Calculated properties

Formula & Space group & System & Theory & Remark & Result \\
\hline
low-cristobalite SiO$_{2}$(101) (single-silanol coverage: 4.9 nm⁻²) & - & band of the N-H stretch of NH bonded to Hf and N (one mode per cell) at the reacting site after the step O-HfCl3* + Me2NNH2 → O-HfCl2(NHNMe2)* + HCl (earlier: HfCl4 binds at O-H and loses Cl as HCl), supercell cross-section 1.6 nm² & rev-vdW-DF2 & not checked against measurements; the product may have lower forms & IR intensity per cell with the field normal to the surface 2.1 km/mol \\
amorphous In-Ga-O with In:Ga = 2:1 & - & Ga atom (bonded to 5 O; 3.79 Å from the defect) at an O vacancy (charge 0; the missing O was bonded to 4 In; nearest metals In at 1.8 Å, In at 1.9 Å, In at 2.4 Å, In at 2.5 Å and Ga at 3.5 Å) & r2SCAN & not checked against measurements; a learned potential made the glass; with the core hole its sign may differ & initial-state chemical shift of the Ga 1s binding energy from its mean in the defect-free film 0.05 eV; initial-state Ga 1s core-level binding energy shift relative to the same atom in the defect-free structure 0.13 eV \\
alpha-aluminum(III) oxide & R-3c, no. 167 & pair made of a lanthanum substitutional on aluminum and an yttrium substitutional on aluminum, charge -1, spin 1/2, about C1 symmetry, nucleus: Al with 6 O at 1.78 to 2.06 Å, 4.89 Å from the atom with the most spin & HSE06 & - & ²⁷Al quadrupolar coupling constant -13.7 MHz; η$_{Q}$ 0.08; Voronoi spin population of the atom 0.008 electrons; s-projected spin magnetization within the atom's PAW sphere 0.005 electrons; N$_{p}$↑ − N$_{p}$↓ in the atom's PAW sphere 0.003 electrons; d-orbital spin population in the atom's PAW sphere 0.001 electrons \\
Al$_{2}$Sc & Fd-3m, no. 227 & free-standing (110) nanofilm (thickness 1.69 nm), 13-atomic-layer slab, Al termination on both surfaces, 300 K, current ∥ [1-10] & RPBE on rescaled r2SCAN geometries & not checked against measurements & ballistic conductance per width G/W at -0.2 eV relative to the Fermi level 11.7 G₀/nm; ballistic conductance per width G/W at -0.1 eV relative to the Fermi level 10.6 G₀/nm; ballistic conductance per width G/W at +0.1 eV relative to the Fermi level 8.85 G₀/nm; ballistic conductance per width G/W at +0.2 eV relative to the Fermi level 8.15 G₀/nm \\